Calculations on trigonal KIrS$_{2}$ (P$\bar{3}$m1) with hybrid DFT (HSE06) yield a calculated bandgap of 2.39 eV.

With r²SCAN+rVV10, we obtain for orthorhombic NbCrCo (Imma) (at 3 GPa) a calculated bandgap of 0.00 eV.

Calculations on tetragonal PtCo$_{2}$Si$_{2}$ (P4/mbm) with HSEsol+SOC yield a calculated bandgap of 0.00 eV.

Calculations on triclinic Na$_{2}$HgBr$_{2}$I$_{2}$ (P1) with WC yield a calculated bandgap of 2.46 eV.

Calculations on rhombohedral Ga$_{3}$Al$_{2}$N$_{4}$P (R3m) with hybrid DFT (HSE06) yield a calculated bandgap of 0.00 eV.

Calculations on tetragonal ScSbO$_{4}$ (I4$_{1}$/a) with hybrid DFT (HSE06) yield a calculated bandgap of 4.50 eV.

With DFT-PBEsol, we obtain for rhombohedral PtCuAl$_{4}$ (R$\bar{3}$m) a calculated bandgap of 0.00 eV.

With GW (G0W0@HSE06), we obtain for tetragonal ZnHfN$_{2}$ (I$\bar{4}$2d) (+0.8% biaxial strain in the (001) plane) a calculated bandgap of 3.42 eV.

With r²SCAN+rVV10, we obtain for tetragonal BeAl$_{2}$Te$_{4}$ (I$\bar{4}$) a calculated bandgap of 2.06 eV.

With DFT-PBEsol, we obtain for tetragonal CoNiGa$_{2}$ (P4/mmm) a calculated bandgap of 0.00 eV.

Calculations on tetragonal ZnPbP$_{2}$ (I$\bar{4}$2d) (+3% biaxial strain in the (001) plane, other dimensions held) with hybrid DFT (HSE06) yield a calculated bandgap of 0.26 eV.

With hybrid DFT (HSE06), we obtain for ZrSiC2 (P3m1) (-1.2% biaxial strain in the (0001) plane) a calculated bandgap of 1.25 eV.

Measurements on InP (F-43m) at ambient pressure find a band gap of 1.3 eV (300 K). With hybrid DFT (HSE06), we obtain for tetragonal indium monophosphide (InP) (I4/m) (at 2 GPa) a calculated bandgap of 0.00 eV.

Calculations on cubic Cs$_{2}$KAlH$_{6}$ (Fm$\bar{3}$m) with MS2 yield a calculated bandgap of 3.54 eV.

Calculations on cubic SrPdZn$_{4}$ (F$\bar{4}$3m) with hybrid DFT (HSE06) yield a calculated bandgap of 0.00 eV.

Calculations on rhombohedral Hf$_{2}$PtNiGe$_{2}$ (R3m) (on the lattice of Ti2PtNiGe2) with CAM-B3LYP yield a calculated bandgap of 3.49 eV.